Simulation summary

According to r2SCAN+rVV10, the reaction ZrI2* + 2 F* → Zr vacancy + ZrF2I2(g) at a top Zr atom (originally bonded to 6 F) on beta-ZrF4 (-111) (1.80 nm^2 surface supercell) (remark: not checked against measurements) has a desorption energy of the etch product of 2.13 eV.